Simulation summary

Crystal	Symmetry	System	Method	Cubic forces at classical thermal displacements percent of harmonic	Four phonon percent of heat carrying phonons scattering	Tunnelling percent of conductivity
Rb2MnCl6	Fm-3m	at 300 K	r2SCAN+U+rVV10	21	22	11